Computed values

In-for-Si substitution at plane 3, site 2 (4-fold coordinated by Si) in a-Ni0.50Si0.50-on-Si contact sample 3; r²SCAN (VASP, relaxed, spin orbit: False); energy of segregation from the bulk: -0.108 eV; change in electron Schottky barrier height: 0.125 eV; dopant-induced volume change ΔV: 1.24 Å3